Calculated properties

| compound | space group | system | functional | remark | E_vac − EF [eV] |
|---|---|---|---|---|---|
| Ta4W4Mo3 | C2/m | (110) surface, 8.9 Å film | HISS | - | 4.75 |
| NbVMo₃ | Cmcm | (001) face, slab thickness = 8.8 Å | HSE | - | 4.51 |
| CaAu2In2 | I4/mmm | (100) surface, 8.6 Å film | HISS | - | 3.96 |
| ScTi₂Ga₄ | I4/mmm | (101) face, slab thickness = 4.2 Å | HSE | - | 4.36 |
| AuAg₆Zn₂ | - | slab cut parallel to the (110) plane, ~11 Å thick, indexed on the ordered crystal's axes, outermost Ag replaced by Pd | GGA-PBEsol | doubtful: the cells may differ in a second way, such as a distortion that only some of them made, so their differences needn't come from the stated change | 4.78 |
| VTlF₂ | - | slab cut parallel to the (11-20) plane, ~10 Å thick, indexed on the ordered crystal's axes, outermost Tl replaced by In | GGA-PBEsol | - | 3.39 |
| Ti₃MoC₄ | I4/mmm | (100) face, slab thickness = 4.3 Å | HSE | - | 3.57 |
| SrMg2Ag4 | - | (100) film, about 11 Å thick (on the ordered crystal's own axes), with Au for the outermost Ag | GGA-PBEsol | - | 4.27 |
| WMo₉ | P4/mmm | (110) face, slab thickness = 4.4 Å | HSE | - | 4.53 |
| Ag₃CuAl₃ | I4mm | (110) face, slab thickness = 4.2 Å | r²SCAN | - | 4.21 |
| YCuZn | P-62m | (10-10) surface, 12.2 Å film | r²SCAN+SOC | - | 3.19 |
| Ti₂CSb | R-3m | (11-20) face, slab thickness = 8.0 Å | rev-vdW-DF2 | - | 4.05 |
| LaTiPt₂Zn | I-4m2 | (100) face, slab thickness = 4.0 Å | r²SCAN | - | 3.70 |
| Ti₃RuZn₂ | P4/mmm | (110) face, slab thickness = 10.9 Å | r²SCAN | - | 4.48 |
| TaWN2 | P3m1 | (11-20) surface, 6.0 Å film | HSE03 | - | 3.92 |
| molybdenum dinitride | P-6m2 | (11-20) face, slab thickness = 5.8 Å | GGA-PBEsol | - | 3.54 |
| LaYCu₂ | Fm-3m | (110) face, slab thickness = 12.4 Å | HSE | - | 2.93 |
| EuGa₂Al₂ | I4/mmm | (100) face, slab thickness = 8.4 Å | r²SCAN | - | 3.87 |
| La5YAg4 | P4/mmm | (110) surface, 5.3 Å film | GGA-PBEsol | - | 2.84 |
| CaNiAl | - | (010) film, about 8 Å thick (on the ordered crystal's own axes) | HSEsol | - | 3.01 |
| Sc4TiAs5 | I4/m | (110) surface, 11.9 Å film | HSE | - | 3.66 |
| Sr₂Pt₄Si₃ | I-4m2 | (100) face, slab thickness = 4.1 Å | r²SCAN+D3(BJ)-ATM | - | 3.70 |
| IrNi₃Se₈ | P-3m1 | two-dimensional structure, layer count 1 | r²SCAN+rVV10 | - | 5.51 |
| Sr4RhAg2 | - | (110) film, about 13 Å thick (on the ordered crystal's own axes) | r²SCAN | - | 2.56 |